When an H on metal at an O vacancy holding two H (charge 0) in a-In-Zn-O (cation ratio In:Zn = 5:1) is calculated with LAK on r²SCAN geometries (remark: such values missed their lab check, which had only other elements; a learned potential made the glass; some sites aren't minima in HSE06; some sites include a lasting rearrangement of the glass), the size of the quadrupole coupling C_Q of ²H (mean over 16 sites) is 0.053 MHz, the size of the quadrupole coupling C_Q of ²H (lowest of 16 sites) is 0.027 MHz, the size of the quadrupole coupling C_Q of ²H (highest of 16 sites) is 0.077 MHz, the scatter (1σ) of the size of the quadrupole coupling C_Q of ²H (over 16 sites) is 0.015 MHz, the size of the quadrupole coupling C_Q of ²H (mean over the 6 sites where it's bonded to 2 In) is 0.067 MHz and the size of the quadrupole coupling C_Q of ²H (mean over the 3 sites where it's bonded to 3 In) is 0.043 MHz. We ran HSE06 on r²SCAN geometries on a hydroxyl's H at interstitial H (charge +1) in amorphous multicomponent oxide with In, Ga and Zn cations in a mole ratio of 2:1:2 (remark: such values missed their lab check, which had only other elements; a learned potential made the glass; some sites aren't minima in HSE06; some sites include a lasting rearrangement of the glass) and found that its size of the quadrupole coupling C_Q of ²H (mean over the 6 sites where its O is bonded to 2 In and 1 Zn) is 0.213 MHz, its size of the quadrupole coupling C_Q of ²H (mean over the 4 sites where its O is bonded to 1 In and 1 Zn) is 0.231 MHz and its size of the quadrupole coupling C_Q of ²H (mean over the 4 sites where its O is bonded to 1 In and 2 Zn) is 0.267 MHz.